## wurtzite GaN [P63mc], interstitial N next to interstitial N, charge +1, spin 1/2, about C1 symmetry, nucleus: Ga with 4 N at 1.91 to 1.96 Å, 2.45 Å from the atom with the most spin
HSE06 results
remark: the isotropic part lacks core polarization
⁶⁹Ga A-tensor eigenvalue of least magnitude: 29.9 MHz
middle principal value of A(⁶⁹Ga) by magnitude: 33.4 MHz
largest-magnitude principal value of the ⁶⁹Ga hyperfine tensor: 40.4 MHz